Computed values

Calculations on Ga on Al's site next to N on O's site in θ-Al2O3 in C2/m (charge 0, spin 1/2, on the Al site with 4 O at a mean 1.77 Å and the O site with 3 Al at a mean 1.79 Å, about C1 symmetry) with r2SCAN on HSE06 geometries yield a net spin on all the Al atoms of -0.01 electrons, a net spin on all the Ga atoms of 0.00 electrons, a net spin on all the N atoms of 0.84 electrons and a net spin on all the O atoms of 0.16 electrons. With DD-PBE0 on HSE06 geometries, we obtain for Ge on Al's site next to S on N's site in wurtzite AlN in P63mc (charge +1, spin 1/2, about Cs symmetry) (remark: this charge is never the stable one) a net spin on all the Al atoms of 0.17 electrons, a net spin on all the Ge atoms of 0.34 electrons, a net spin on all the N atoms of 0.49 electrons and a net spin on all the S atoms of 0.00 electrons.